{"compound": "Si dangling bond (backed by two Si and one O) near the interface of SiO2 on Si(001) (model 3)", "system": "d_int = 0.8 Å (in Si, from interface #2)", "method": "HSE06", "remark": "one site in one model; this method failed its lab check", "ε_vert(+1→0) − E_V(Si) [eV]": 0.84, "energy gained by relaxing the defect in charge state 0 from the geometry of charge state +1 [eV]": 0.29, "ε_vert(0→+1) − E_V(Si) [eV]": 0.06, "energy gained by relaxing the defect in charge state +1 from the geometry of charge state 0 [eV]": 0.49, "configuration-coordinate difference ΔQ between the +1 and 0 charge states [amu^½ Å]": 3.0}